Calculated properties

When D019 Mn3Ga is calculated with r²SCAN, the formation energy per atom is -0.10 eV per atom.

When ordered CuBS0.5Se1.5 (space group C2) (C2 atomic arrangement with 42% mixed pairs) is calculated with r²SCAN, the electron effective mass m* is 0.42 m_0.

When Ni2Cu4Al9 (space group P-3m1) (at p = 20 GPa) is calculated with r²SCAN, the lattice parameter a is 3.918 Å, the lattice constant c is 14.14 Å, the D_calc is 5.427 g/cm3, the avg. NN distance r_NN is 2.331 Å, the shortest bond length from Ni to its first coordination sphere is 2.317 Å and the longest Ni–neighbour distance in the first coordination sphere is 2.649 Å.

When MoO2 (space group C2/m) is calculated with BLYP, the N(E) within ~0.2 eV of E_F is 0.391 states/eV per atom, the spin polarization around the Fermi energy is 33.43 % and the largest atomic spin magnetic moment is 1.869 μ_B.

When Hf4CB (space group I4_1md) is calculated with SevenNet-0 (machine-learned potential), the formation energy per atom is -0.53 eV per atom.

We ran HSE on Zn6SSe2Te3 (space group Pmm2) and found that its calculated E_gap is 1.87 eV.

When CaMgAuSi2 (space group I-4m2) is calculated with AM05, the N(E) within ~0.2 eV of E_F is 0.208 states/eV per atom.

When TaV2Rh3Ni6 (space group C2/m) is calculated with HISS, the calculated E_gap is 0.00 eV.

We ran MACE-MPA-0 (machine-learned potential) on Ni5AgIn9 (space group P31m) (+2% biaxial strain in the (0001) plane, other dimensions held) and found that its strain energy per atom is 8.299 meV/atom and its mean in-plane stress (negative in compression) is 3.297 GPa.

We ran HSE on NaCu3ZrSe2S2 (space group Cmm2) and found that its calculated smallest direct gap is 2.916 eV and its median of the optical transition energies is 6.644 eV.

When NiAuPd3Ag (space group P-6m2) is calculated with DFT-LDA, the calculated E_gap is 0.00 eV.

We ran r2SCAN+rVV10 on Pb2Mo2NO5 (space group P4/mmm) and found that its N(E) within ~0.2 eV of E_F is 0.261 states/eV per atom.